Co3 F8 Li4 O1 (Cm, monoclinic), point defect V_Co^{×} (site 1 of 3), vs. pure elements, 48 atoms/cell by PBEsol → formation energy -0.72 eV
(110)-oriented Co2 Ni1 Pd1 surface (Pmmm, orthorhombic), 4.2 Å thick film by PBE → magnetic moment 1.19 μB/atom
W2MoReS8 (Pmm2) by PET-MAD-S 1.6 (machine-learned potential) (remark: doubtful: it includes the strain energy of another functional's geometry) → formation energy -0.82 eV/atom
(10-11)-oriented T2-MgAl2C2 surface (P-3m1, trigonal), 7.9 Å thick film by PBEsol+D3 → calculated smallest direct gap 1.702 eV